r²SCAN on HSE06 geometries gives In on Sn's site in rutile SnO2 [P42/mnm] (charge +1, spin 1, about C2v symmetry, nucleus: Sn with 6 O at 2.05 to 2.08 Å, 4.79 Å from the atom with the most spin, mean of 4 alike) (remark: the isotropic part lacks core polarization) an a_iso(¹¹⁹Sn) of 15.4 MHz and an A_dip(¹¹⁹Sn) (A∥ = A_iso + 2A_dip) of -0.29 MHz.